Calculated properties

- B-Ta2O5 in C2/c, interstitial B: DD-RSH-CAM (remark: a lower state may be missing; a less sure level; this method missed its lab check on levels) zero-phonon line for hole capture in charge state +2 4.72 eV, dFC (hole capture, initial charge state +2) 0.93 eV, ⟨ħω⟩ (h⁺ capture, initial q = +2) 93 meV, Huang–Rhys factor S (lower bound, hole capture, q = +2) 9.9, classical barrier for nonradiative hole capture in charge state +2 3.88 eV, PL peak position for radiative hole capture by the +2 charge state 3.79 eV
- ZnBr_ads → Zn_ads + Br_ads on the (110) surface of molybdenum: harmonic transition-state theory on RPBE//rev-vdW-DF2 log10(k1/s⁻¹), forward step, T = 200 °C 12.0, log10(k1/s⁻¹), forward step, T = 300 °C 12.0, log10(k1/s⁻¹), forward step, T = 400 °C 12.1, lg(k_rev/s⁻¹) at 300 °C, site-normalised, unit coverages 7.8
- a-SiO2 with 4.1 surface OH sites per nm², band of the O-H stretch of hydrogen-bonded OH bonded to Si (2 modes per cell) at the reacting site after the step O-H* + Si(nPr)(OMe)3 → O-Si(nPr)(OMe)2* + MeOH, supercell cross-section 1.5 nm²: rev-vdW-DF2 (remark: not checked against measurements; one small patch, and a learned potential made the glass; the product may have lower forms) IR intensity per cell from the dynamic dipole normal to the surface 400 km/mol
- splitting of adsorbed CH3CH2CH3 into adsorbed CH3CH2CH2 and one hydrogen adatom on the silicon-terminated (10-11) plane of hexagonal MoSi2: optB88-vdW//rev-vdW-DF2 (remark: not checked against measurements) reaction energy with each species adsorbed separately -0.23 eV
- aqueous conversion of [Ga(CH3S)(H2O)5]²⁺ (octahedral, singlet, ligand bound by 1 thiol S) to [Ga(CH3S)(H2O)4]²⁺ (trigonal bipyramidal, singlet, ligand bound by 1 thiol S), balanced by liquid water; ligand, in any protonation state: methanethiolate: LC-ωPBE-D3(BJ)/SMD//B3LYP-D4 with no outer waters (remark: not checked against measurements) ΔG°(25 °C) 12.7 kJ mol⁻¹
- amorphous oxide with a metal composition of In:Ga:Zn = 4:2:3, O atom (bonded to 2 In, 1 Ga and 1 Zn; 3.52 Å from the defect) at an O vacancy (charge 0; the missing O was bonded to 1 In, 1 Ga and 1 Zn; nearest metals In at 1.4 Å, Zn at 1.9 Å, Zn at 2.7 Å, Ga at 3.1 Å and In at 3.4 Å): HSE06 on r²SCAN geometries (remark: such values missed their lab check; a learned potential made the glass; the sign means little, as η is near 1) ¹⁷O quadrupole coupling constant (C_Q) 3.35 MHz
- Ag in place of one Al atom 5.3 Å below the Al-terminated Al3Ta(110) surface: BEEF-vdW on rescaled rev-vdW-DF2 geometries (remark: the same calculation in rev-vdW-DF2 missed its lab check on pure metals) substitutional formation energy E_form (Ag supplied by solid silver, Al removed to solid aluminum) 1.17 eV
- NH3* on Rh(211): detailed balance with unit sticking on rev-vdW-DF2 (remark: this method missed its lab check on binding energies) log10(k_des/s⁻¹) at 200 °C 2.9, log10(k_des/s⁻¹) at 300 °C 5.0, log10(k_des/s⁻¹) at 400 °C 6.3
- short-circuited Ni(111)/wurtzite Al0.75Sc0.25N(0001)/Ni(111) capacitor, monodomain ferroelectric 8 cation layers thick, fcc Ni strained to be commensurate with it, less abundant cation ordered into zigzag chains, sharp interfaces: PBEsol on r²SCAN+rVV10 geometries (remark: the same calculation in r2SCAN+rVV10 missed its lab check; includes any change in the interface's bonding) change in electron Schottky barrier height on polarization reversal (P away from minus toward the electrode) -0.28 eV
- the gas-phase reaction WCl4(NMe2)2 → WCl4(NMe2) + NMe2: PBE0-D3(BJ) r(W-N), leaving ligand, reactant geometry 1.970 Å, total Wiberg-Mayer bond order to the leaving ligand 1.12, relaxed bond stiffness (inverse compliance) of the bond being cleaved 375 N/m, Q_Bader(L), L = leaving ligand, reactant geometry -0.20 e, vertical bond dissociation energy, electronic energy only 282 kJ mol⁻¹
- hydroxylated m-ZrO2(-111), bridging OH coverage 4.5 nm⁻², reaction O-H* + Mo(MeCp)(CO)2(NO) → O-Mo(CO)2(NO)* + MeCpH (Mo(MeCp)(CO)2(NO) = dicarbonyl(methylcyclopentadienyl)(nitrosyl)molybdenum), simulation cell cross-section 1.33 nm²: r²SCAN+rVV10 interatomic distance across the newly formed Mo–O bond in the relaxed product 1.97 Å
- sp²-bonded amorphous BN, one Ne atom, most stable site in a single supercell, center 3.11 Å from the nearest unperturbed host atom, shortest guest–host distance d(Ne–B) = 3.11 Å: r²SCAN on r²SCAN+rVV10 geometries (remark: not checked against measurements; the glass is a bond-switching model) E(host + dissolved gas) − E(host) − E(free gas) -0.08 eV
- monoclinic HfO2(-111) chlorinated to 2.3 Cl/nm² at terminal sites and 6.9 Cl/nm² at bridging sites, bis(ethylcyclopentadienyl)ruthenium adsorbed, in-plane cell area 1.31 nm², pressure of the gas 10 Pa: transition-state theory on r²SCAN+rVV10 (remark: not checked against measurements; includes the strain of a crowded layer) lg θeq for molecular adsorption at 250 °C, with no reactions considered -7.4
- Si replacing Al at the coincidence interface between Al3Sc(111) and Ru(0001), areal solute density 1/0.87 nm⁻², commensurate 3:13 surface cells, θ = 16.1°, ε(Ru) = 2.7%, 2.7%: RPBE (remark: the same calculation in r2SCAN missed its lab check; an idealized interface, with no sites tried inside the Ru; the conductor would break within itself first) Rice-Wang ΔW_sep per solute, solute retained on the cleaved Ru surface (< 0 embrittling) 0.10 eV
- Cu in Fm-3m, H-H pair (interstitial H), 108-site supercell, 2.58 Å apart, sharing 2 host neighbours, each H beside 6 Cu: r²SCAN (remark: not checked against measurements) Eb (positive if bound) 0.005 eV
- monoclinic gallium oxide, silver substitutional on gallium, Ga site surrounded by 6 O atoms averaging 2.00 Å away, m_tot(q = +2) = 0 μB, m_tot(q = +1) = 1 μB: r²SCAN + one-dimensional multiphonon theory with HSE06 coupling (remark: one charge would lose its carrier to a band; the host also self-traps holes; the repulsion is overstated; depends on where the coupling is taken; such values missed their lab check badly, and real capture can be far faster) hole trapping cross-section at 300 K, direct multiphonon mechanism, trap charge +1 before capture 2e-24 cm²
- gas-phase dissociative electron attachment e⁻ + GeMeI2 → GeMeI + I⁻: CCSD(T)//ωB97X-D3(BJ) (remark: not checked against measurements) 0 K thermochemical threshold energy -1.54 eV
- GaAl7N8 in Cm, Y on Ga's site, an ordered alloy, in the growth that favours it most, with chemical potentials relative to the elements of -2.89 eV for Y and -0.27 eV for Ga: r²SCAN with HSE06 band edges + a polaron self-interaction correction (remark: not checked against measurements) energy of formation for net charge +1 with the electron chemical potential at the VBM 1.80 eV
- tungsten disilicide (WSi2) in I4/mmm, no. 139, platinum substitutional on silicon, chemical potentials bounded by the elemental phases or spontaneous vacancy formation, competing compounds not considered: r²SCAN (remark: not checked against measurements; may not be converged with the cell's size) solution energy of Pt under W-rich conditions, relative to bulk Pt 1.52 eV, solution energy of Pt under Si-rich conditions, relative to bulk Pt 1.99 eV
- Gd-substituted AlN in the layered hexagonal phase, kept flat, with Gd at 16.7% cation-site occupancy, wz (0001) in-plane lattice, ε∥ = +2%, 1 SQS, Al40Gd8N48: HSE06 on r²SCAN+rVV10 geometries (remark: this method missed its lab check; 4f levels left out) calculated band gap (counting any defect levels) 2.94 eV
- wurtzite GaN doped with Sc (25% of all cation sites), with the dopants filling adjacent c-planes in sequence, mechanically free, Ga36Sc12N48 cell, homogeneous polarity inversion along the layered hexagonal pathway: GGA-PBEsol switched charge density along c divided by two (Ps) 123.7 μC cm⁻²
- gaseous RuMeCl, name: chloro(methyl)ruthenium: B2GP-PLYP-D3(BJ)//ωB97X-D3(BJ) (remark: a ground state's spin is unsure) ΔE(quintet → triplet) excluding zero-point energy 0.12 eV
- dissociative electron capture by gaseous FeCl(CO)2 to give Fe(CO)2⁻ and atomic chlorine: ωB97M-V//ωB97X-D3(BJ) (remark: not checked against measurements; a ground state's spin is unsure; spin-contaminated) 0 K thermochemical threshold energy 3.41 eV
- Co(EtCp) adsorbed on Co(0001): rev-vdW-DF2 adsorbate net charge from Bader charge analysis 0.08 e, adsorption-induced work function change at a coverage of one adsorbate per 0.85 nm² -0.95 eV, top harmonic vibrational frequency of the adsorbed species 3151 1/cm